Computed values

formula; space group; case; theory; remark; result
GaMe3 adsorbed on bare GaP(110); -; coverage 0.80 per nm², intact; r2SCAN+rVV10; at best metastable, as a reacted form is lower in r2SCAN+rVV10; "length of the shortest adsorbate-to-surface Ga-P bond 2.56 Å; largest Δd(Ga-C) on adsorption 0.053 Å; largest Δd(C-H) on adsorption 0.012 Å"
amorphous 3:2:1 indium-gallium-zinc oxide; -; "O atom (of a hydroxyl; neighbours Ga at 2.04 Å (which has 5 O), Zn at 2.19 Å (5 O), In at 2.21 Å (7 O); H at 0.974 Å; 0.97 Å from the defect) at interstitial H (charge +1; as a hydroxyl; nearest metals Zn at 2.3 Å, Ga at 2.4 Å, In at 2.6 Å, Ga at 3.0 Å and In at 3.0 Å), 1 eV smearing, energy calibration from the experimental ZnO peak position"; LAK with a full core hole on r2SCAN geometries; "not checked against measurements; a learned potential made the glass"; "X-ray absorption cross-section σ at O K-edge peak 1 of 2 1.26 Mb; O K-edge absorption cross section at the 2nd of 2 peaks 0.58 Mb"
protonolysis reaction TiH₂Br₂(g) + H₂(g) → TiH₃Br(g) + HBr(g); -; -; collision-limit rate theory on PW6B95-D3(BJ)//ωB97X-D3(BJ); "the same calculation in ωB97M-V missed its lab check on rates; no saddle was found, and the real rate may be far lower"; "log10 of an upper limit on the rate constant (cm³ molecule⁻¹ s⁻¹) at 100 °C in the high-pressure limit -36.4; log10 of an upper limit on the rate constant (cm³ molecule⁻¹ s⁻¹) at 200 °C in the high-pressure limit -30.4; log10 of an upper limit on the rate constant (cm³ molecule⁻¹ s⁻¹) at 300 °C in the high-pressure limit -26.5; log10 of an upper limit on the rate constant (cm³ molecule⁻¹ s⁻¹) at 400 °C in the high-pressure limit -23.8"
gallium zinc oxide (amorphous, 1 Ga per 1 Zn); -; "Ga atom (bonded to 4 O; 3.57 Å from the defect) at an O vacancy (charge 0; the missing O was bonded to 1 Ga and 3 Zn; nearest metals Zn at 1.4 Å, Zn at 1.8 Å, Zn at 2.1 Å, Ga at 2.2 Å and Ga at 3.5 Å)"; LAK on r2SCAN geometries; "such values missed their lab check; a learned potential made the glass"; ⁷¹Ga C_Q -10.3 MHz
Ru(0001) (clean); -; "band of the antisymmetric deformation of CH3 bonded to N (mixed with the umbrella of CH3 bonded to N; the higher in wavenumber of 2 such; 2 modes per cell) at the reacting site before the step SiMe3* → SiMe2* + Me* (earlier: SiMe3(NMe2) dissociates at its bond to NMe2), simulation cell of 1.0 nm²"; r2SCAN+rVV10; such values missed their lab check in r2SCAN+rVV10; "lowest harmonic frequency in the band 1471 cm^-1; ν̃_harm of the band's highest-wavenumber component 1490 cm^-1"
wurtzite aluminum nitride; P6₃mc, no. 186; Zn replacing Al neighboring Y replacing Al, charge 0, spin 1/2, about Cs symmetry, nucleus: N with 3 Al at 1.85 to 1.87 Å and 1 Zn at 1.97 Å, 3.08 Å from the atom with the most spin, mean of 2 alike; DFT-HSE06; -; "¹⁴N principal hyperfine coupling constant (smallest in magnitude) -0.20 MHz; ¹⁴N A-tensor eigenvalue of intermediate magnitude -0.27 MHz; ¹⁴N hyperfine A-tensor eigenvalue with the largest absolute value 10.9 MHz; core-polarization correction to the ¹⁴N Fermi-contact hyperfine coupling -3.60 MHz"
hydroxylated α-cristobalite SiO₂(101) (single silanols, 4.9 OH/nm²); -; "O atom (in C8H23OSb2Si2; bonded to C and Sb; accepting an H bond from O) of the adsorbed product of the step O-Sb(OEt)2* + Sb(SiMe3)3 → O-Sb(OEt)(Sb(SiMe3)2)* + SiMe3(OEt) (earlier: Sb(OEt)3 binds at O-H and loses OEt as EtOH), coverage 0.61 × 10¹⁴ cm⁻²"; r2SCAN ΔSCF on r2SCAN+rVV10 geometries; "its lab check passed, but had no case like this; the product may have lower forms"; initial-state contribution to the O 1s core-level shift relative to the substrate peak 0.15 eV
glassy As₂Se₃; -; reaction As-Se + HF → As-F + H-Se of one molecule with one As-Se bond, reaction product at one 2.41 Å bond chosen for a low-energy saddle point, where the attacked As had 3 Se neighbours and the leaving Se had 2 As, its other bond lying at 89° to this one; r2SCAN+rVV10; a learned potential made the glass; "QTAIM charge of the attacked As center 0.98 e; net Bader charge on the departing Se -0.08 e; Bader charge q of the F from the incoming molecule -0.70 e; AIM charge on the hydrogen atom being transferred -0.02 e"